Calculated properties

the gas-phase dissociative ionization e⁻ + MeNHNH2 → NHMe + NH2⁺ + 2 e⁻, parent molecule: methylhydrazine by r2SCAN-D4//ωB97X-D3(BJ) -> thermochemical threshold E_th(0 K) 13.45 eV